DFT results

[LDA+SOC] intermetallic TiFe2Al (P4/mmm, no. 123): density of states within about 0.2 eV of the Fermi energy = 1.247 states/eV per atom, largest local magnetic moment (spin contribution) = 0.192 Bohr magnetons, maximum magnitude of the site-projected orbital moment = 0.020 Bohr magnetons
[PET-MAD-S 1.6 (machine-learned potential)] CsTcI6 (cesium technetium iodide) (R-3m, no. 166): second-order elastic constant C11 = 21.38 GPa, second-order elastic constant C12 = 11.21 GPa, second-order elastic constant C13 = 7.19 GPa, second-order elastic constant C33 = 22.52 GPa, second-order elastic constant C44 = -2.67 GPa